## O3 Sn1 Sr1 (space group Imma), Sn-site Si, 12.5% Si
PBEsol results
calculated widest gap near the Fermi level: 1.746 eV
calculated gap between filled and empty levels: 1.746 eV
measured: undoped O3 Sn1 Sr1 (orthorhombic perovskite, Pnma): band gap = 4.27 eV (indirect)

## Ca2 Cs3 H8 Rb1 (space group Amm2)
revM06 results
calculated band gap: 5.50 eV

## Hf4 Se8 Te2 Zr1 (space group P3m1), neutral Se vacancy (site 5 of 8), 45-atom cell
v2-sregTM results
density of states within about 0.4 eV of the Fermi level: 0.299 states/eV per atom

## Sn1 Ti1 Zr1 (space group P-62m), (10-10) surface, 12.9 Å film
HSE06 results
work function: 3.74 eV

## Hf1 Si1 Ta1 (space group P4/nmm)
r2SCAN+SOC results
density of states within about 0.2 eV of the Fermi level: 0.376 states/eV per atom

## Hf2CrIn (space group P4/mmm), (110) surface, 11.5 Å film
HSE06 results
calculated band gap: 0.00 eV

## Ge1 Nb1 Pt1 (space group P-6m2), (11-20) surface, 10.8 Å film
MS-PBEl results
work function: 4.60 eV

## Mg1 P1 Sn1 (space group P4/nmm), (100) surface, 8.8 Å film
r2SCAN+SOC results
remark: doubtful
density of states within about 0.2 eV of the Fermi level: 0.305 states/eV per atom

## Pd6 Sc1 Sn2 (space group P-62m), (10-10) surface, 6.5 Å film
r2SCAN results
remark: doubtful
density of states within about 0.2 eV of the Fermi level: 0.344 states/eV per atom

## AgAuPdSn (space group P3m1), (11-20) surface, 9.2 Å film
HSE03 results
calculated band gap: 0.00 eV

## Ca2 Cu2 Sr1 (space group P4/mbm), Sr-site K, 1 in 6
HSE06 results
density of states within about 0.4 eV of the Fermi level: 0.578 states/eV per atom

## D019 Fe3Ge (space group P63/mmc)
optPBE-vdW results
remark: doubtful: it includes the strain energy of another functional's geometry
formation energy: -0.05 eV/atom